orthorhombic CdS2Se2Zn3 (Amm2, no. 38) by vdW-DF3-opt1 => mean electron effective mass 0.11 m_e